clean CoSi2(111) (Si-Co-Si trilayer at the surface) after uptake of 24.6 O/nm², reaction O(g) → O(surface), simulation cell with a 1.10 nm² cross-section parallel to the surface / r2SCAN+rVV10 (remark: not checked against measurements; a rebuilt layer, which a real surface needn't reach; the slab may be too thin) / coverage-averaged reaction energy, 0 → this coverage -7.02 eV
α-quartz SiO2(0001) with 9.7 F per nm², after adsorption of 2.8 HF per nm², reaction HF(g) → HF(surface, split or whole), simulation cell with a 1.44 nm² cross-section parallel to the surface / r2SCAN+rVV10 (remark: not checked against measurements; a rebuilt layer, which a real surface needn't reach) / coverage-averaged reaction energy, 0 → this coverage -0.60 eV / mean ΔE_rxn from 1.4 nm⁻² up to this coverage -0.64 eV
initially clean TiN(100) after adsorption of 8.4 I atoms per nm², reaction HI(g) → I(surface) + 1/2 H2(g), simulation cell with a 0.71 nm² cross-section parallel to the surface / r2SCAN+rVV10 (remark: not checked against measurements) / coverage-averaged reaction energy, 0 → this coverage -1.30 eV
Ge(100)-(2×1):H (one H on each dimer atom) with 3.1 H per nm² replaced by F, reaction H(surface) + HF(g) → F(surface) + H2(g), simulation cell with a 1.28 nm² cross-section parallel to the surface / RPBE//r2SCAN+rVV10 (remark: r2SCAN+rVV10 missed its lab check on metals) / coverage-averaged reaction energy, 0 → this coverage -0.28 eV / mean ΔE_rxn from 1.6 nm⁻² up to this coverage -0.27 eV
initially clean ZrN(100) after adsorption of 1.2 F atoms per nm², reaction HF(g) → F(surface) + 1/2 H2(g), simulation cell with a 0.84 nm² cross-section parallel to the surface / rev-vdW-DF2//r2SCAN+rVV10 (remark: not checked against measurements) / coverage-averaged reaction energy, 0 → this coverage -2.21 eV
diamond(100)-(2×1), with one H on each dimer atom, after replacing 4.0 H per nm² by Br, reaction H(surface) + HBr(g) → Br(surface) + H2(g), simulation cell with a 1.01 nm² cross-section parallel to the surface / RPBE//r2SCAN+rVV10 (remark: r2SCAN+rVV10 missed its lab check on metals) / coverage-averaged reaction energy, 0 → this coverage 0.98 eV / mean ΔE_rxn from 1.0 nm⁻² up to this coverage 1.00 eV
SrO-terminated tetragonal SrTiO3(001), initially clean, with 0.8 HCl nm⁻² adsorbed, reaction HCl(g) → HCl(surface, split or whole), simulation cell with a 1.21 nm² cross-section parallel to the surface / RPBE//r2SCAN+rVV10 (remark: not checked against measurements) / coverage-averaged reaction energy, 0 → this coverage -2.27 eV
8.2 H atoms nm⁻² on initially bare Si0.5Ge0.5(100) with p(2×2) buckled dimers, reaction H(g) → H(surface), simulation cell with a 1.23 nm² cross-section parallel to the surface / rev-vdW-DF2//r2SCAN+rVV10 (remark: r2SCAN+rVV10 missed its lab check on metals; a rebuilt layer, which a real surface needn't reach; one random arrangement of the alloy) / coverage-averaged reaction energy, 0 → this coverage -2.97 eV
initially bare 4H-SiC(11-20) slab + 29.8 F nm⁻², reaction HF(g) → F(surface) + 1/2 H2(g), simulation cell with a 1.07 nm² cross-section parallel to the surface / HSE06//r2SCAN+rVV10 (remark: r2SCAN+rVV10 missed its lab check on metals; a rebuilt layer, which a real surface needn't reach) / coverage-averaged reaction energy, 0 → this coverage -0.94 eV
slab of W(110) with preadsorbed O (0.50 ML, 2×1 pattern, threefold hollow positions) and 14.2 F atoms subsequently adsorbed per nm², reaction HF(g) → F(surface) + 1/2 H2(g), simulation cell with a 1.13 nm² cross-section parallel to the surface / rev-vdW-DF2//r2SCAN+rVV10 (remark: r2SCAN+rVV10 missed its lab check; a rebuilt layer, which a real surface needn't reach) / coverage-averaged reaction energy, 0 → this coverage -0.70 eV
initially bare Ir(100), after adsorbing 13.6 S per nm², reaction H2S(g) → S(surface) + H2(g), 1.18 nm² cell / RPBE//r2SCAN+rVV10 (remark: r2SCAN+rVV10 missed its lab check; a rebuilt layer, which a real surface needn't reach) / coverage-averaged reaction energy, 0 → this coverage -0.59 eV
F adsorbed on clean Ru(10-10), coverage 26.2 nm⁻², reaction F(g) → F(surface), simulation cell with a 0.92 nm² cross-section parallel to the surface / r2SCAN+rVV10 (remark: this method missed its lab check; a rebuilt layer, which a real surface needn't reach; its electronic state is in doubt; r2SCAN+rVV10's magnetism here may be an artefact) / coverage-averaged reaction energy, 0 → this coverage -3.56 eV